Calculated properties

Mn$_4$SrF$_{12}$ (space group Im-3m, No. 229) | r2SCAN+U | V/N 15.1 A^3/atom
NiCuF$_5$ (space group P-1, No. 2) | r2SCAN+U | copper 3d occupation number per atom 9.0 | occupied Cu 3d band center relative to the Fermi level -3.20 eV | nickel 3d occupation number per atom 7.9 | occupied Ni 3d band center relative to the Fermi level -3.16 eV | fluorine 2p occupation number per atom 5.6 | occupied F 2p band center relative to the Fermi level -3.06 eV
Co$_5$NaS$_8$ (space group C2/m, No. 12) | r2SCAN meta-GGA | nearest-neighbour Co–S distance 2.17 Å | nearest-neighbour Na–S distance 3.01 Å
ScMgYS$_4$ (space group Imma, No. 74) | r2SCAN meta-GGA | rate of change of the band gap with pressure -19.5 meV/GPa | calculated volumetric deformation potential of the energy gap 1.37 eV | calculated volume deformation potential of the minimum direct band gap 1.37 eV | bulk modulus −V(∂P/∂V) 70.2 GPa
Y3Mg2Ag3 (space group Immm) | r2SCAN meta-GGA | ħω_p 3.93 eV | v$_F$,rms 5.20 ×10⁵ m/s | bulk resistivity × electron mean free path 18.1 ×10⁻¹⁶ Ω m² | lowest plasma frequency ω$_p$ 3.54 eV | max. plasma freq. 4.58 eV | ρλ product along the best axis 14.4 ×10⁻¹⁶ Ω m²
La$_4$NTeSe$_2$ (space group Cmcm, No. 63) | r2SCAN+rVV10 | mean ε2 over 800–2500 nm (interband only, no Drude term) 18
Ga$_6$Pd$_4$Ba (space group P-6m2, No. 187) | r2SCAN meta-GGA | V/N 17.9 A^3/atom
Al$_3$Rh$_2$Ni (space group P4/mmm, No. 123) | r2SCAN meta-GGA | ρλ product along the least favorable axis 13.2 ×10⁻¹⁶ Ω m²
Ga$_5$NbTi$_6$ (space group Immm, No. 71) | r2SCAN meta-GGA (remark: elastically unstable) | ρ 6.36 g/cm³
Zn$_2$Au$_2$PdLa (space group Cmmm, No. 65) | r2SCAN meta-GGA | D(E$_F$) with spin-orbit interaction 0.52 per eV per atom
PtLa$_2$CaSr (space group P4/mmm, No. 123) | r2SCAN meta-GGA | hyperbolic bandwidth 0.00 eV | mean ε2 over 800–2500 nm (interband only, no Drude term) 28
ordered Ba$_{0.5}$Ca$_{0.5}$I$_2$ (space group P2/m, No. 10) | r2SCAN+rVV10 shifted to the HSE06 gap | long-wavelength limit of the optical refractive index n$_∞$ 1.90 | high-frequency dielectric constant 3.60 | refractive index at a wavelength of 589 nm 1.95 | Δn(λ → ∞) 0.039 | birefringence at 589 nm 0.044 | Abbe value 23